First-principles data

Hg3CdTe4 in P-43m, #215
functional: r2SCAN+rVV10
density: 7.32 g/cc
energy above the convex hull of competing phases: 4 meV per atom
atomisation energy per atom: 1.94 eV atom⁻¹
DOS at E_F: 0.00 per eV per atom

Pb4SeS3 in R-3m, #166
functional: DFT (r2SCAN)
density: 7.62 g/cc
energy above the convex hull of competing phases: 4 meV per atom
atomisation energy per atom: 3.50 eV atom⁻¹

Ti3TaAl2C2 in P3m1, #156
functional: r2SCAN+rVV10
rigidity modulus: 132 GPa
modulus of elasticity: 312 GPa

ScZr5N4(11-1) surface in C2/m, #12
functional: DFT (r2SCAN)
E_vac − E_F: 2.9 eV

TlHo5Te4 in I4/m, #87
functional: r2SCAN+rVV10
ΔH_f: -1.3 eV atom⁻¹

Sr2TaO4 in I4/mmm, #139
functional: r2SCAN+rVV10
rigidity modulus: 68 GPa
modulus of elasticity: 178 GPa

NaHgGe in P21/c
functional: DFT (r2SCAN)
volume: 23 Å^3/atom

BaUSi2O8 in Cmcm
functional: r2SCAN+rVV10
volume: 15 Å^3/atom

Ti3InN(100) surface in Pm-3m, #221
functional: DFT (r2SCAN)
remark: on the Ti2N side of (100), with the saddle 0.11 eV below the gas
r2SCAN H2(g) dissociative chemisorption barrier: 0 eV

Y3IrO6 in R-3, interstitial Zn
functional: r2SCAN, against HSE06's band edges
donor ionisation energy (E_C − E_D): 2.05 eV
acceptor level above the VBM: 1.80 eV
deepest defect level measured from the nearest band edge: 1.80 eV

Sc3GaO in Pm-3m, #221
functional: DFT (r2SCAN)
density: 4.49 g/cc
energy above the convex hull of competing phases: -27 meV per atom
atomisation energy per atom: 5.19 eV atom⁻¹
DOS at E_F: 0.58 per eV per atom

Cu5Zn8 in I-43m
functional: DFT (r2SCAN)
density: 8.37 g/cc
energy above the convex hull of competing phases: -13 meV per atom
atomisation energy per atom: 2.53 eV atom⁻¹
DOS at E_F: 0.15 per eV per atom